Simulation summary

PBE0 gives BaSn2S5 in Pccn a theoretical direct band gap of 3.38 eV.